{"formula": "Cu2BeSiSe4", "sg": "I-42m, tetragonal", "case": "aluminum dopant on a silicon site (Al_Si), growth conditions giving the lowest defect formation energy", "xc": "r²SCAN with HSE06 band edges", "formation energy in the 0 charge state with the Fermi level at the valence band maximum [eV]": 0.52, "formation energy in the -1 charge state with the Fermi level at the valence band maximum [eV]": 0.60}
{"formula": "o-silicon monophosphide", "case": "selenium dopant on a phosphorus site (Se_P), 4a site at x = 0, y = 0.0, z = 0.64, growth conditions giving the lowest defect formation energy", "xc": "r²SCAN+rVV10 with HSE06 band edges", "remark": "further charges may be stable", "formation energy in the +1 charge state with the Fermi level at the valence band maximum [eV]": -0.15, "formation energy in the 0 charge state with the Fermi level at the valence band maximum [eV]": 1.53, "formation energy in the -1 charge state with the Fermi level at the valence band maximum [eV]": 3.03}